| Crystal | Space group | System | Method | Remark | Result |
|---|---|---|---|---|---|
| Aurivillius-phase strontium bismuth tantalate | Cmc21 | Ir on the Bi site | DFT-r2SCAN | this charge state isn't settled | Bader charge of the Ir atom in charge state +4 2.27 e; Bader charge of the Ir atom in charge state +3 2.12 e |
| ordered AlSb0.125As0.875 | F-43m | Ir on the Al site, ordered alloy, 16e site, first shell of 3 As and 1 Sb atoms, mean neighbour distance 2.49 Å | DFT-r2SCAN | this charge state isn't settled | Bader charge of the Ir atom in charge state 0 -0.39 e |